## ordered EuS0.5Te0.5 in P4/mmm, No. 123, +1% strain applied along the [100] axis
r2SCAN results
remark: doubtful: the average over energy may be far from the value at the Fermi level itself, and can even change the other way
density of states within about 0.2 eV of the Fermi level: 1.731 states/eV per atom

## PtNi3 in P63/mmc, No. 194, at the lattice parameters of Ni3Fe
LDA results
density of states within about 0.2 eV of the Fermi level: 1.769 states/eV per atom
spin polarisation near the Fermi level: -49.53 %
largest spin moment on one atom: 0.552 μB
orbital moment of the most magnetic element: 0.007 μB

## Ni3Pd4Mo in I4/mmm, No. 139, under an applied pressure of 6 GPa
r2SCAN results
density of states within about 0.2 eV of the Fermi level: 0.976 states/eV per atom
spin polarisation near the Fermi level: -22.65 %
largest spin moment on one atom: 0.642 μB

## Ta5W4Mo in P4/mmm
HSE06 results
density of states within about 0.2 eV of the Fermi level: 0.620 states/eV per atom

## RhCs2F5 in P4/mmm, No. 123
WC results
remark: doubtful
density of states within about 0.2 eV of the Fermi level: 0.860 states/eV per atom
spin polarisation near the Fermi level: -13.13 %

## Al2GaBSb4 in Imm2, No. 44
LDA results
density of states within about 0.2 eV of the Fermi level: 0.439 states/eV per atom

## GaY3Se2 in Immm, No. 71, under an applied pressure of 6 GPa
PBEsol results
density of states within about 0.2 eV of the Fermi level: 0.223 states/eV per atom

## Ir8Ta in I4/mmm, No. 139
LDA results
density of states within about 0.2 eV of the Fermi level: 0.881 states/eV per atom